Within r2SCAN meta-GGA, Sc6GaAl3 (P21/m) is found to have an average volume per atom of 20.2 Å^3/atom.
CuPtTe4 (P2/m) was studied in r²SCAN+rVV10, where its Vzz at the Cu nucleus equals -0.83 ×10²¹ V/m², its asymmetry parameter of the electric field gradient at Cu equals 0.55, its absolute value of eQV_zz/h at the copper nucleus equals 4.43 MHz and its highest NQR transition frequency for Cu equals 2.32 MHz.